DFT results

With r²SCAN, we obtain for LiNbO₃ (lithium metaniobate) (Pnma) an elastic constant (C44) of 87.2 GPa, an elastic constant (C55) of 149 GPa and an elastic constant (C66) of 71.8 GPa.
With r²SCAN, we obtain for MgZn2-type ZrRu₂ an elastic constant (C11) of 345 GPa, an elastic constant (C12) of 205 GPa, an elastic constant (C13) of 167 GPa, an elastic constant (C33) of 333 GPa and an elastic constant (C44) of 55.7 GPa.
Calculations on VWMo₄ (Cmmm) with r²SCAN yield an elastic constant (C11) of 425 GPa, an elastic constant (C12) of 163 GPa, an elastic constant (C13) of 219 GPa, an elastic constant (C22) of 487 GPa, an elastic constant (C23) of 162 GPa and an elastic constant (C33) of 426 GPa.
Calculations on HfTi₂AuC (P4/mmm) with r²SCAN yield an elastic constant (C11) of 376 GPa, an elastic constant (C12) of 87.2 GPa, an elastic constant (C13) of 75.6 GPa, an elastic constant (C33) of 387 GPa, an elastic constant (C44) of 98.7 GPa and an elastic constant (C66) of 106 GPa.
With r²SCAN+rVV10, we obtain for TeSe₃O (P1) an elastic constant (C44) of 10.1 GPa, an elastic constant (C55) of 16.4 GPa, an elastic constant (C66) of 11.6 GPa, an elastic constant (C14) of 2.1 GPa, an elastic constant (C15) of -1.2 GPa and an elastic constant (C16) of 3.8 GPa.
Calculations on GdRuO₄ (C2/c) with r²SCAN yield an elastic constant (C44) of 78.0 GPa, an elastic constant (C55) of 71.8 GPa, an elastic constant (C66) of 67.2 GPa, an elastic constant (C15) of -3.0 GPa, an elastic constant (C25) of 0.7 GPa and an elastic constant (C35) of -6.7 GPa.
With r²SCAN, we obtain for Rh2Zn3 (P4/m) an elastic constant (C16) of 17.9 GPa.
With r²SCAN, we obtain for Pr₂Pd₂Pb (P4/mbm) an elastic constant (C11) of 115 GPa, an elastic constant (C12) of 59.6 GPa, an elastic constant (C13) of 67.0 GPa, an elastic constant (C33) of 107 GPa, an elastic constant (C44) of 33.2 GPa and an elastic constant (C66) of 32.9 GPa.
With r²SCAN, we obtain for Ti₆AlSb (Amm2) an elastic constant (C44) of 32.4 GPa, an elastic constant (C55) of 58.3 GPa and an elastic constant (C66) of 60.0 GPa.
Calculations on La₄RuSn₂ (C2/m) with r²SCAN yield an elastic constant (C46) of -6.0 GPa.
With r²SCAN, we obtain for PtAu3Zn8 (Fmmm) an elastic constant (C11) of 59.4 GPa, an elastic constant (C12) of 72.5 GPa, an elastic constant (C13) of 85.1 GPa, an elastic constant (C22) of 168 GPa, an elastic constant (C23) of 116 GPa and an elastic constant (C33) of 153 GPa.
With r²SCAN, we obtain for pyrite-type cobalt ditelluride an elastic constant (C11) of 140 GPa, an elastic constant (C12) of 37.0 GPa and an elastic constant (C44) of 48.7 GPa.
With r²SCAN, we obtain for Y₆ZnSi₂ (Immm) an elastic constant (C11) of 107 GPa, an elastic constant (C12) of 35.8 GPa, an elastic constant (C13) of 37.3 GPa, an elastic constant (C22) of 115 GPa, an elastic constant (C23) of 31.8 GPa and an elastic constant (C33) of 112 GPa.
With r²SCAN, we obtain for Yb₂WO₆ (P2/c) an elastic constant (C46) of -2.1 GPa.
With r²SCAN, we obtain for Ba₄Mg(CN₂)₄F₂ (P2₁/c) an elastic constant (C11) of 91.8 GPa, an elastic constant (C12) of 48.2 GPa, an elastic constant (C13) of 51.1 GPa, an elastic constant (C22) of 94.0 GPa, an elastic constant (C23) of 69.2 GPa and an elastic constant (C33) of 90.6 GPa.
Calculations on Ca2Ni5B4 (C2/m) with r²SCAN yield an elastic constant (C11) of 283 GPa, an elastic constant (C12) of 89.7 GPa, an elastic constant (C13) of 84.1 GPa, an elastic constant (C22) of 243 GPa, an elastic constant (C23) of 77.9 GPa and an elastic constant (C33) of 232 GPa.
Calculations on TiV₂C (Cmcm) with r²SCAN yield an elastic constant (C11) of 433 GPa, an elastic constant (C12) of 108 GPa, an elastic constant (C13) of 156 GPa, an elastic constant (C22) of 383 GPa, an elastic constant (C23) of 140 GPa and an elastic constant (C33) of 415 GPa.
With r²SCAN+rVV10, we obtain for Hg₃(SO₄)₂(OH)₂·H₂O (C2/c) an elastic constant (C46) of 2.6 GPa.
With r²SCAN+rVV10, we obtain for C₂H₄N₈O₂Zn (C2/c) an elastic constant (C46) of 11.3 GPa.
Calculations on MgHf₂Zr₃N₆ (C2/m) with r²SCAN yield an elastic constant (C46) of 24.6 GPa.
With r²SCAN, we obtain for Sr₂SnF₈ (C2/m) an elastic constant (C46) of 9.8 GPa.
Calculations on Cu₂Au₂Se₇ (P1̄) with r²SCAN+rVV10 yield an elastic constant (C24) of -3.5 GPa, an elastic constant (C25) of -2.3 GPa, an elastic constant (C26) of 13.9 GPa, an elastic constant (C34) of 0.2 GPa, an elastic constant (C35) of -6.8 GPa and an elastic constant (C36) of 2.1 GPa.
With r²SCAN+rVV10, we obtain for BaBiAuTe₃ (P2₁/m) an elastic constant (C11) of 40.4 GPa, an elastic constant (C12) of 27.1 GPa, an elastic constant (C13) of 25.8 GPa, an elastic constant (C22) of 74.1 GPa, an elastic constant (C23) of 19.8 GPa and an elastic constant (C33) of 63.0 GPa.
With r²SCAN, we obtain for Ba4Zn2Al3 (C2/m) an elastic constant (C46) of -1.5 GPa.